{"compound": "aqueous [Ru(NCS)(H2O)5]²⁺", "system": "octahedral, doublet, ligand bound by 1 N; ligand, in any protonation state: thiocyanate", "method": "B3LYP-D4/C-PCM with 12 explicit outer waters", "mean bond length from Ru to the ligand's N [Å]": 1.951, "mean bond length from Ru to water [Å]": 2.077, "number of hydrogen bonds donated to the outer waters": 10, "number of hydrogen bonds accepted from the outer waters": 1}
{"compound": "[Ru(C2H3N)(H2O)5]³⁺ in aqueous solution", "system": "octahedral, doublet, ligand bound by 1 N; ligand, in any protonation state: acetonitrile", "method": "B3LYP-D4/C-PCM with 12 explicit outer waters", "mean bond length from Ru to the ligand's N [Å]": 1.989, "mean bond length from Ru to water [Å]": 2.045, "number of hydrogen bonds donated to the outer waters": 10, "number of hydrogen bonds accepted from the outer waters": 1}
{"compound": "Ru(NO2)(H2O)5²⁺ (aq)", "system": "octahedral, doublet, ligand bound by 1 N; ligand, in any protonation state: nitrite", "method": "B3LYP-D4/C-PCM with 12 explicit outer waters", "mean bond length from Ru to the ligand's N [Å]": 2.013, "mean bond length from Ru to water [Å]": 2.061, "number of hydrogen bonds donated to the outer waters": 10, "number of hydrogen bonds accepted from the outer waters": 4}